Compound	Case	Functional	Remark	Result
the reaction SiF3* → SiF2* + F* on Si-terminated hexagonal MoSi2(10-11)	-	rev-vdW-DF2	this method missed its lab check	activation energy from the adsorbed reactant 0.06 eV
the reaction Al(iPr-amd)I2* → Al(iPr-amd)I* + I* on Al-terminated θ-CuAl2(001)	iPr-amd: N,N'-diisopropylacetamidinate	RPBE//rev-vdW-DF2	this method puts whole depositions too far uphill	reaction energy relative to isolated adsorbed species, without coadsorbate interactions -0.65 eV
the reaction CCCH(O)O* → HCOO* + C2* on Mo(321)	-	optB88-vdW//rev-vdW-DF2	not checked against measurements	reaction energy relative to isolated adsorbed species, without coadsorbate interactions -0.43 eV
gas-phase cleavage of the parent ion CoHF⁺ into the fragment ion CoH⁺ and atomic F	-	ωB97M-V//ωB97X-D3(BJ)	not checked against measurements; spin-contaminated	reaction energy for dissociation at 0 K 2.47 eV
InGaZnO₄ (amorphous)	Zn atom (bonded to 4 O; to 5 O without the defect; 3.73 Å from the defect) at interstitial H (charge -1; as H on metal; nearest metals Zn at 1.7 Å, In at 1.8 Å, Zn at 2.8 Å, In at 2.8 Å and Ga at 2.9 Å)	r2SCAN meta-GGA	such values missed their lab check; a learned potential made the glass; usually not the lowest form at this charge; the sign means little, as η is near 1	⁶⁷Zn NQCC (C_Q) -28.7 MHz; electric-field-gradient (EFG) asymmetry η 0.90
the aqueous equilibrium [MoO2(OH)2(H2O)] + C6H5NO2 ⇌ [MoO2(C6H4NO2)(OH)(H2O)] + H2O	ligand, in any protonation state: picolinate	r²SCAN-D4/SMD//B3LYP-D4 with 12 explicit outer waters	not checked against measurements, and ωB97M-V/SMD's mean absolute error on binding constants is 1.8 log units; a structure keeps a stray imaginary mode	logarithmic equilibrium constant log K at 25 °C 4.7
bare Cu(111)	reaction [C6H5S]* + RuO4 → [C6H5S]ORuO3* at a full inhibitor layer of benzenethiol (bound by PhSH → C6H5S* + ½ H2; 5.4 per nm²), less one molecule per cell,, 1.48 nm² cell	r²SCAN+rVV10	-	TS bond length of the reacting S–O pair 2.23 angstrom; TS bond length of the reacting Ru–O pair 1.82 angstrom
single gas-phase pair of neutral Ne and Ti atoms	head-on impact, CM-frame energies, lowest electronic state obtained	scalar-relativistic MP2	not checked against measurements	minimum internuclear distance at a collision energy of 1 eV 1.974 angstrom; minimum internuclear distance at a collision energy of 3 eV 1.648 angstrom; minimum internuclear distance at a collision energy of 10 eV 1.364 angstrom; minimum internuclear distance at a collision energy of 30 eV 1.107 angstrom; minimum internuclear distance at a collision energy of 100 eV 0.810 angstrom; minimum internuclear distance at a collision energy of 300 eV 0.589 angstrom
gaseous MoFCl4	name: tetrachlorofluoromolybdenum	B2GP-PLYP-D3(BJ)//ωB97X-D3(BJ)	not checked against measurements	ionisation energy (vertical) 9.11 eV; adiabatic ionization potential 9.02 eV; vertical electron affinity EA_v 3.51 eV; adiabatic electron affinity 3.89 eV; E(neutral) − E(anion) at the anion's equilibrium geometry 4.06 eV
amorphous InGaZnO_x (In/Ga/Zn molar ratio 1/4/1)	Ga atom (bonded to 5 O; 3.68 Å from the defect) at interstitial H (charge -1; as a hydroxyl; nearest metals Ga at 2.4 Å, Ga at 2.5 Å, In at 2.6 Å, Ga at 2.7 Å and In at 2.9 Å)	r2SCAN meta-GGA	such values missed their lab check; a learned potential made the glass; metals trap two of the electrons, and in HSE06 such forms are almost never as stable as charge +1; includes a lasting rearrangement of the glass	⁷¹Ga QCC (C_Q) 11.7 MHz; electric-field-gradient (EFG) asymmetry η 0.13
monoclinic As₂Te₃	substitutional Ga impurity at the As site, 4i site, CN = 6 (Te), d_avg = 2.88 Å, each μ equal to that of the pure element	rev-vdW-DF2 with HSE06 band edges	not checked against measurements	ΔH_f (E_F = E_VBM + E_g/2) -0.29 eV; equilibrium charge state for a mid-gap Fermi level 0.00 e
SiH₃(NiPr₂) adsorbed on F-terminated Si(100)-(2×1) with one F per dimer atom	intact molecule, surface coverage 0.85 nm^-2	r²SCAN+rVV10	not checked against measurements; at best metastable, as a reacted form is lower in r2SCAN+rVV10	adsorption energy, defined as E(adsorbate/surface) − E(surface) − E(free adsorbate) -0.57 eV
wurtzite-phase Al₀.₆₇Sc₀.₃₃N(0001) layer between two platinum (111) contacts held at the same potential	8 cation planes thick, ordered alloy with zigzag chains of the rarer cation, at +1% biaxial strain, fcc Pt strained to fit the film, abrupt single-domain model	r²SCAN+rVV10	the same calculation in HSE06 missed its lab check	electron injection barrier at the electrode from which the polarization points away 1.74 eV; Schottky barrier for electrons Φ_Bn (P toward the contact) 1.94 eV; hole Schottky barrier height with polarization pointing away from the interface 1.33 eV; hole SBH at the interface on the head side of the polarization vector 1.13 eV
Ni substituting for Si at the metastable form of the coincidence interface of Si-terminated NiSi2(111) with N-terminated TiN(111)	antisite areal density 1/0.88 nm⁻², 7:12 coincidence-site supercell, twisted by 10.9°, with -2.8% and -2.8% strain on TiN	RPBE	the same calculation in r2SCAN missed its lab check; an idealized interface, with no sites tried inside the TiN; the clean interface may be only metastable; the conductor would break within itself first; the fracture surfaces are metastable	negative of the Rice–Wang embrittling potency for an antisite atom on the NiSi₂ fracture surface -0.32 eV
amorphous InGaZnO_x (In/Ga/Zn molar ratio 1/1/2)	O atom (bonded to 1 Ga and 2 Zn; 3.11 Å from the defect) at an O vacancy (charge 0; the missing O was bonded to 1 In, 1 Ga and 2 Zn; nearest metals Zn at 1.8 Å, Ga at 2.1 Å, In at 2.5 Å, Zn at 2.6 Å and Zn at 2.9 Å)	r2SCAN meta-GGA	such values missed their lab check; a learned potential made the glass	¹⁷O NMR quadrupolar coupling parameter C_Q 4.38 MHz; electric-field-gradient (EFG) asymmetry η 0.80
the aqueous cleavage of the Si-Si bond of Si(SiH3)2(OH)-SiH3 (a cluster model of silicon) by water	2 further explicit waters, in pure water, a second alternative to the lowest path found, direct path with no adduct	DLPNO-CCSD(T)/CBS//B3LYP-D4 plus ωB97M-V/SMD solvation	this method missed its lab check	Gibbs energy of activation at 25 °C taken as the largest increase from the reactants or any preceding minimum 137.1 kJ/mol